First-principles data

r2SCAN meta-GGA predicts that cubic MnTaVGe [F-43m, no. 216] (remark: doubtful: a missing or small moment may come from starting with too little spin, or none) has a density of states within about 0.2 eV of the Fermi level of 1.204 states/eV per atom and a mean Fermi velocity of 2.491 10⁵ m/s.

HSE06 hybrid DFT predicts that cubic TiSc3O [Pm-3m, no. 221] (using the Sc3SnO cell parameters) has a density of states within about 0.2 eV of the Fermi level of 0.625 states/eV per atom and a spin polarisation near the Fermi level of -38.19 %.

r2SCAN meta-GGA predicts that hexagonal Co2Ge [P63/mmc] has a density of states within about 0.2 eV of the Fermi level of 0.894 states/eV per atom.

DFT (PBEsol) gives orthorhombic CuCaO2 [Cmmm, no. 65] ([001] axis strained by +1.5%, remaining dimensions unchanged) a density of states within about 0.2 eV of the Fermi level of 0.270 states/eV per atom, an energy relative to the unstrained cell of 1.502 meV/atom and a uniaxial stress, positive in tension of 2.766 GPa.

r2SCAN meta-GGA predicts that cubic Al2NiCo [Fm-3m, no. 225] has a density of states within about 0.2 eV of the Fermi level of 0.217 states/eV per atom, a spin polarisation near the Fermi level of 38.53 % and a largest spin moment on one atom of 1.103 μB.

DFT (PBEsol) predicts that tetragonal GaCo4Ru3 [P4/mmm, no. 123] (using the Fe3Co4Ga cell parameters) has a density of states within about 0.2 eV of the Fermi level of 1.405 states/eV per atom, a spin polarisation near the Fermi level of -28.17 %, a largest spin moment on one atom of 1.268 μB, a magnetocrystalline anisotropy (positive for an easy axis) of 0.019 meV/atom, a magnetocrystalline anisotropy per volume (positive for an easy axis) of 0.272 MJ/m³ and an orbital moment of the most magnetic element of 0.058 μB.

DFT (PBEsol) predicts that monoclinic AgLa2Si2 [C2/m, no. 12] has a density of states within about 0.2 eV of the Fermi level of 0.628 states/eV per atom.

WC gives monoclinic gallium(III) antimonide [P2/m, no. 10] (using the GaBi cell parameters) a density of states within about 0.2 eV of the Fermi level of 0.494 states/eV per atom and a mean Fermi velocity of 9.688 10⁵ m/s.